Computed values

crystal; symmetry; system; experiment; theory; remark; result
ZrMo3N6; Pmn21; -; -; r2SCAN; -; net moment 0.00 μB/atom
barium tantalum oxide (Ba₂Ta₂O₇); I4/mmm; -; -; G0W0 from r2SCAN; -; calculated band gap by G0W0 4.10 eV
yttrium aluminum carbide (Y₄Al₂C₅); P2/m; He at an interstitial site (Heᵢ); -; r2SCAN; in a cell of 44 atoms; "binding energy of one added He atom -0.80 eV; volume that one added He atom takes up 1.2 Å³"
YRh2In; Fm-3m; -; -; r2SCAN; -; "shear modulus 59 GPa; Young's modulus 156 GPa"
BiTeOF7; P-1; -; -; HSE06; -; energy of formation -2.04 eV/atom
Th6Pd16In7; Fm-3m; -; -; r2SCAN; -; volume 20.1 Å³/atom
Zr2MnFeSi2; Pmc21; -; -; r2SCAN; -; bulk modulus 137 GPa
aluminum orthoborate; C2/c; neutral Al vacancy defect (Vac_Al), Al-rich; -; r2SCAN; -; defect formation energy 11.40 eV
sodium strontium palladium silicide (NaSrPd₆Si); F-43m; -; -; r2SCAN; -; net moment 0.00 μB/atom
ordered Mg₀.₂₅Zn₀.₇₅O; Cm; -; -; a fit to the RPA's screening (on r2SCAN's bands); -; inverse range of the screening 1.38 Å⁻¹
lithium silver gold fluoride (Li₇Ag₃₂AuF₄₀); P2; (101) facet; -; r2SCAN; -; surface energy 0.47 J/m2
Ni-Al compound Ni₇Al; Fm-3m; -; -; r2SCAN; -; "largest atomic moment 0.89 μB; magnetisation 0.54 T; size of the spin polarisation at Fermi level 64 %; lead of parallel spins over the best other order 37 meV per magnetic atom"
sodium molybdenum telluride (Na₂Mo₃Te₄); P-1; -; -; HSE06; -; "calculated least direct gap 1.37 eV; calculated band gap with spin-orbit coupling 1.24 eV"
La-Os compound LaOs; P6₃/mmc; -; -; LDA; -; volume 24.7 Å³/atom
KBa4SiS4; Pban; neutral S vacancy, S-rich; -; r2SCAN; -; defect formation energy 4.87 eV
strontium ruthenium antimonide (Sr₃Ru₈Sb₈); P4/mmm; -; -; r2SCAN; -; energy of formation -0.35 eV/atom
Nb-Co compound NbCo₃; P6₃/mmc; -; NbCo3 (phase not stated): formation enthalpy = -14.1 kcal/mol (298 K); r2SCAN; -; energy of formation -0.02 eV/atom
sodium tin phosphide (NaSnP); R-3m; -; -; HSE06; -; calculated least direct gap 1.77 eV
Na15MgRh8F48; P312; (0001) surface; -; r2SCAN; -; surface energy 0.36 J/m2
calcium manganese beryllium phosphide (Ca₈Mn₁₅BeP₁₆); P3m1; -; -; r2SCAN; -; net moment 0.00 μB/atom
zirconium thallium boride (Zr₃Tl₂B₄); P-3m1; -; -; r2SCAN+rVV10; -; energy of formation -0.69 eV/atom
KDySiO₄; Pnma; neutral O vacancy defect (Vac_O), O-rich; -; r2SCAN; -; defect formation energy 6.21 eV
zinc beryllium telluride (Zn₃BeTe₄); Pmn2₁; -; -; r2SCAN+rVV10; -; "density 5.58 g/cm³; energy above competing phases 16 meV/atom"
cubic double perovskite Ba₂ScTaO₆; -; (211) facet; -; r2SCAN; -; surface energy 1.46 J/m2